| Compound | Space group | Theory | Result | experiment |
|---|---|---|---|---|
| PdH | F-43m | r2SCAN | density 9.59 g/cm³; energy above competing phases -39 meV/atom; cohesive energy 3.33 eV/atom; states at Fermi level 0.22 per eV per atom | PdH (Fm-3m): cohesive energy = 3.29 eV per atom |
| Cd4KAs3 | R-3m | r2SCAN | density 5.60 g/cm³; energy above competing phases -26 meV/atom; cohesive energy 2.07 eV/atom; states at Fermi level 0.01 per eV per atom | - |
| CuCsO | Cmcm | r²SCAN+rVV10 | density 4.67 g/cm³; energy above competing phases -48 meV/atom; cohesive energy 3.68 eV/atom | - |
| AlZn4Ca | Cmmm | r2SCAN | density 5.24 g/cm³; energy above competing phases 11 meV/atom; cohesive energy 2.20 eV/atom; states at Fermi level 0.24 per eV per atom | - |
| ScKTe2 | R-3m | r2SCAN | density 4.32 g/cm³; energy above competing phases -70 meV/atom; cohesive energy 3.84 eV/atom | - |
| BaVN2 | Cmce | r2SCAN | density 5.43 g/cm³; energy above competing phases 25 meV/atom; cohesive energy 5.36 eV/atom | - |
| Au2Ti4C2N | P-3m1 | r2SCAN | density 9.21 g/cm³; energy above competing phases 28 meV/atom; cohesive energy 6.10 eV/atom; states at Fermi level 0.63 per eV per atom | - |
| ZnAcAsO | P4/nmm | r2SCAN | density 7.80 g/cm³; energy above competing phases -151 meV/atom; cohesive energy 4.75 eV/atom | - |
| Zn2P2S6 | C2/m | optB86b-vdW | density 3.22 g/cm³; energy above competing phases 0 meV/atom | density = 3.18 g/cm³ (monoclinic) |
| Li4BeAl3 | P-4m2 | r2SCAN | density 1.69 g/cm³; cohesive energy 2.74 eV/atom; states at Fermi level 0.172 per eV per atom | - |
| PtBa2H4 | I4/mmm | r2SCAN | density 6.00 g/cm³; energy above competing phases 66 meV/atom; cohesive energy 3.36 eV/atom; states at Fermi level 0.39 per eV per atom | - |
| Ru2Os6B10H | P-3m1 | r2SCAN | density 13.43 g/cm³; cohesive energy 6.84 eV/atom; states at Fermi level 0.233 per eV per atom | - |
| ThCuSrPS2 | Cmcm | r²SCAN+rVV10 | density 5.74 g/cm³; cohesive energy 5.38 eV/atom | - |
| rock salt YbO | - | r²SCAN+rVV10 | density 11.74 g/cm³; energy above competing phases -169 meV/atom; cohesive energy 5.81 eV/atom; states at Fermi level 0.52 per eV per atom | - |
| Mo2C | P-31m | r2SCAN | density 9.07 g/cm³; energy above competing phases 19 meV/atom; cohesive energy 6.41 eV/atom; states at Fermi level 0.64 per eV per atom | Mo2C (hexagonal close-packed L'3, P63/mmc): density = 9.04 g/cm³ (single crystal, 293 K, experimental); Mo2C (β, hexagonal, P63/mmc): cohesive energy = 7.18 eV per atom (atomization energy from thermochemical data at 298 K) |
| RbAs | P212121 | r2SCAN | density 3.81 g/cm³; energy above competing phases -18 meV/atom; cohesive energy 2.38 eV/atom | - |
| Hg3BaNa2As3 | P-62m | r2SCAN | density 6.64 g/cm³; energy above competing phases 103 meV/atom; cohesive energy 2.02 eV/atom; states at Fermi level 0.48 per eV per atom | - |
| BeO | P42/mnm | r2SCAN | density 2.92 g/cm³; energy above competing phases 15 meV/atom; cohesive energy 6.28 eV/atom | density = 2.69 g/cm³ (beta, tetragonal); BeO (P63mc): cohesive energy = 1183.1 kJ/mol (298 K, enthalpy of atomisation at 298.15 K) |
| ScLiTe2 | P3m1 | r²SCAN+rVV10 | density 4.54 g/cm³; energy above competing phases 50 meV/atom; cohesive energy 4.06 eV/atom | - |
| RbAc2CuTeSe3 | Cmcm | r2SCAN | density 6.02 g/cm³; energy above competing phases 33 meV/atom; cohesive energy 4.44 eV/atom | - |
| Li2BaSi | Pmmn | r2SCAN | density 3.01 g/cm³; energy above competing phases -24 meV/atom; cohesive energy 2.81 eV/atom; states at Fermi level 0.08 per eV per atom | density = 2.99 g/cm³ (X-ray density) |
| Ga2Hg2Sr | I4/mmm | PBEsol | density 8.91 g/cm³; states at Fermi level 0.40 per eV per atom | - |
| CsAlGeS4 | I-4 | r²SCAN+rVV10 | density 3.04 g/cm³; energy above competing phases 5 meV/atom; cohesive energy 4.08 eV/atom | - |
| Cu2CeLiP2 | P-3m1 | r2SCAN | density 5.96 g/cm³; cohesive energy 4.23 eV/atom | - |